bare Ir(111), C atom (in C2H6B; bonded to 3 H and B, and to Ir of the surface) of reacted BMe3 (split into C2H6B (on Ir) and CH3 (on Ir)), coverage 0.98 per nm² / RPBE ΔSCF on r²SCAN+rVV10 geometries (remark: not checked against measurements; other products may be lower) / core-level C 1s binding-energy shift (relative to C bonded to 3 H and B in gaseous BMe3, after adding the adsorbate-free surface's work function) -1.00 eV
aqueous conversion of [Ca(HPO4)(H2O)7] (dodecahedral, singlet, ligand bound by 1 phosphoryl O, protonated at phosphoryl O) to [Ca(HPO4)(H2O)6] (pentagonal bipyramidal, singlet, ligand bound by 1 phosphoryl O, protonated at phosphoryl O), balanced by liquid water; ligand, in any protonation state: phosphate / PBE0-D3(BJ)/SMD//B3LYP-D4 with no outer waters (remark: not checked against measurements) / ΔG°(25 °C) -8.7 kJ mol⁻¹
N1 Ta1 (space group No. 187), B bound to the N vacancy, B uptake from B2H6 with H2 evolution, at a site bordered by 6 Ta, counting the cost of creating the vacancy by moving one N to its elemental phase / r2SCAN (remark: not checked against measurements) / solution energy without ZPE correction 3.12 eV / E_sol (with ZPE) 2.81 eV
gas-phase dissociation ScCl3(SMe2) → ScCl2(SMe2) + Cl / r²SCAN-D4//ωB97X-D3(BJ) (remark: not checked against measurements) / dissociation energy at 0 K 5.40 eV